Calculated properties

With r2SCAN+U, an upper bound, we obtain for rhombohedral Li₂Mg₃HfW₂O₁₂ [#146] a polar well depth of 8.5 meV per atom and a polarisation switching energy barrier Eb of 33.3 meV per atom. Calculations on monoclinic Ca₂W₃O₈ [#8] with r2SCAN+U, an upper bound yield a polar well depth of 70.6 meV per atom and a polarisation switching energy barrier Eb of 70.6 meV per atom.